Computed values

| formula | space group | method | ε′(633 nm) | imaginary dielectric function ε_2(633 nm) |
|---|---|---|---|---|
| Fe₃Co₃Ga₂ | Pmmm, No. 47 | r2SCAN | -2.2 | 22 |
| Y2RhIrSi2 | Pmc21 | r2SCAN | 6.4 | 13 |
| ScZn2 | P63/mmc | r2SCAN | -5.8 | 14 |
| HfCo₂Ir | P4/mmm, No. 123 | r2SCAN | 17 | 30 |